Task: estimate the PBEsol result for Ba2SrZr3O9 (space group P63/mmc) (remark: doubtful: the cell and its end members may not have kept one structure).
Answer: energy of mixing from BaZrO3 and SrZrO3 in the P63/mmc structure 8.166 meV/atom